{"formula": "Cd2ZnGaSi2As5S", "sg": "P1", "case": "(010) surface", "xc": "r²SCAN", "surface energy [J/m^2]": 0.52}
{"formula": "LaZn2PN4", "sg": "I-42m", "xc": "r²SCAN", "formation enthalpy [eV/atom]": -0.87}
{"formula": "YRh(BO3)2", "sg": "R32", "xc": "r2SCAN, Reuss's bound at 300 K", "bulk modulus in the Reuss approximation at T = 300 K from the r2SCAN meta-GGA [GPa]": 169.3}
{"formula": "Ni2IrPt2", "sg": "C2/m", "xc": "r2SCAN+rVV10", "bandwidth of hyperbolic dispersion [eV]": 0.00, "C* (CIE L*C*h)": 3, "lightness index L*": 88, "a* (redness/greenness)": 0.00, "CIE 1976 colour parameter b*": 3, "lowest principal plasma energy [eV]": 4.07}